Computed values

dissociation of adsorbed Ta(CH₃)₃Cl₂ into adsorbed Ta(CH₃)₂Cl₂ and CH₃ on the Al-terminated Al₃Ta(110) surface precovered with 17.2 aluminum atoms per nm², 1.4 nm² cell by rev-vdW-DF2 (remark: DFT didn't follow the whole path) => TS Ta···C distance (bond cleavage) 2.34 angstrom, rigid-slab imaginary frequency at the first-order saddle point, given as a positive number 338 cm-1, q_Bader(ads) at the TS -0.91 e, zero-point vibrational energy correction to the forward reaction barrier -0.06 eV